{"formula": "Si(111) covered by 1 ML F (one per top Si atom)", "case": "etch step (*Si)3SiF + Cl(g) → (*Si)2SiClF + *Si• (Cl• breaking the Si-Si back bond), surface area of 1.15 nm² per cell", "xc": "rev-vdW-DF2//r2SCAN+rVV10", "remark": "r2SCAN+rVV10 missed its lab check on barriers; a barrierless path may exist; its electronic state is in doubt; semilocal DFT tends to lower or remove radicals' barriers; the saddle may be that of another motion", "forward activation barrier from an intermediate state [eV]": 0.35, "activation energy of the reverse reaction, measured from an intermediate [eV]": 0.36, "maximum energy climb along the reaction path, from any state to a later one [eV]": 0.35}